DFT results

HfSiO4 with an amorphous structure, reaction Si-O + HCl → Si-Cl + H-O of one molecule with one Si-O bond, at one 1.62 Å bond picked as typical, with the attacked Si bonded to 4 O, and the leaving O to 2 Si at an angle of 138° to the bond by r²SCAN+rVV10 (remark: a learned potential made the glass; other bonds change too; rough, as the saddle's unstable mode wasn't resolved; the attacked bond doesn't fully break) => zero-point energy correction to the transition-state energy relative to the free gas and the empty glass 0.11 eV